First-principles data

vdW-DF-cx predicts that SrPtZn (space group P4/nmm, no. 129) has a theoretical VBM–CBM gap of 0.00 eV.
LDA predicts that a neutral vacancy on the Si sublattice in CdSnSiO5 (space group C2/c, no. 15) (relative to the pure elements, supercell of 48 atoms) (remark: doubtful: it includes the strain energy of another functional's geometry) has an E_form of 12.60 eV.